First-principles data

1. PtSn3Se8 (space group P-3m1, no. 164): PBE0 calculated energy gap 1.24 eV
2. Zr2HfGeO8 (space group C222, no. 21): GGA-PBE formation energy from the elements -2.92 eV atom⁻¹
3. scheelite lanthanum niobate, -1% equibiaxial strain in (001): GGA-PBE (remark: doubtful) orientationally averaged effective hole mass (harmonic average) 2.117 m_e
4. SnGe3Si12 (space group R3m, no. 160), +1.5% equibiaxial strain in (0001): HSEsol calculated lowest direct bandgap 0.830 eV
5. tetragonal diplatinum silicide, uniaxial strain ∥ [001]: +1.5%: LDA density of states within about 0.2 eV of the Fermi energy 0.237 states/eV per atom, average v_F 11.11 10⁵ m/s, energy relative to the unstrained structure 1.778 meV per atom, uniaxial stress (+ tensile, − compressive) 2.705 GPa
6. Al2Zr4CO (space group P-3m1, no. 164): SCAN D(E_F) 0.430 states/eV per atom
7. α-quartz SiO2 (space group P3121), -2% uniaxial strain along [0001]: SevenNet-l3i5 (machine-learned potential) energy relative to the unstrained structure 1.442 meV per atom, uniaxial stress (+ tensile, − compressive) -1.703 GPa
8. Ru2LaP2 (space group I4/mmm, no. 139), -1.2% equibiaxial strain in (110): CHGNet 0.3.0 (machine-learned potential) volume 17.7 Å³/atom